Simulation summary

Nb_2 on clean RuAl(110), minimum-energy surface-parallel geometry; DFT-PBEsol; shortest Nb-Nb distance within the cluster: 3.29 Å; shortest distance to a surface Ru atom: 2.25 Å; net Bader charge on the cluster: 0.60 e; net Hirshfeld spin moment on the cluster: 0.0 μB; adhesion energy against the free cluster frozen in this shape (positive if bound): 12.39 eV
Nb_2 cluster on TiN(111) with O at 100% of the next-layer N sites, minimum-energy surface-parallel geometry; r2SCAN+rVV10 (remark: an idealized termination); shortest Nb-Nb distance within the cluster: 2.36 Å; shortest distance to a surface O atom: 1.95 Å; net Bader charge on the cluster: 2.10 e; net Hirshfeld spin moment on the cluster: 0.7 μB; adhesion energy against the free cluster frozen in this shape (positive if bound): 5.34 eV